{"formula": "Fm-3m Pt(110) on Pm-3m AuZn(110)", "xc": "r²SCAN+rVV10", "ideal work of separation [J m⁻²]": 3.78, "shortest interatomic distance across the interface [Å]": 2.59, "contact potential across the interface [eV]": 0.512}
{"formula": "hexagonal Ru(0001) covered by trigonal Sb2Te(0001), fit 3", "xc": "r²SCAN+rVV10", "ideal work of separation [J m⁻²]": 1.95, "shortest interatomic distance across the interface [Å]": 2.53, "contact potential across the interface [eV]": -0.488}
{"formula": "monolayer arsenene on Ir(100)", "xc": "r²SCAN+rVV10 with HSE06 band edges", "remark": "the sheet didn't stay whole; this method failed a lab check: a barrier's change between two contacts, against spectra", "n-type Schottky barrier height [eV]": 0.884, "p-type Schottky barrier height [eV]": 1.22}
{"formula": "cubic Mg2Sn(111) covered by hexagonal MoS2(0001)", "xc": "r²SCAN+rVV10", "ideal work of separation [J m⁻²]": 0.509, "shortest interatomic distance across the interface [Å]": 2.68, "dipole-induced potential shift at the interface [eV]": 1.16}